Computed values

LAK on r2SCAN geometries predicts that an O atom (bonded to 2 In and 2 Zn; 3.80 Å from the defect) at interstitial H (charge -1; as a hydroxyl; nearest metals Ga at 2.4 Å, Ga at 2.5 Å, Zn at 2.5 Å, Ga at 2.8 Å and In at 2.8 Å) in amorphous InGaZnO4 quenched at 3 K/ps (remark: such values missed their lab check; a learned potential made the glass; the structure isn't a minimum in HSE06; metals trap two of the electrons, and in HSE06 such forms are almost never as stable as charge +1; includes a lasting rearrangement of the glass) has a C_Q(¹⁷O) of 2.38 MHz.